Calculated properties

## tetragonal Ti<sub>4</sub>Sb<sub>2</sub>H (#139)
r2SCAN+rVV10 results
E<sub>f</sub>: -0.61 eV atom⁻¹

## tetragonal intermetallic ScCu<sub>4</sub>Al<sub>8</sub> (#139)
DFT-r2SCAN results
E<sub>f</sub>: -0.30 eV atom⁻¹

## trigonal Eu<sub>2</sub>NH<sub>2</sub> (#164)
DFT-r2SCAN results
E<sub>f</sub>: -0.84 eV atom⁻¹

## LaInTe2 (R-3m)
r2SCAN+rVV10 results
E<sub>f</sub>: -1.22 eV atom⁻¹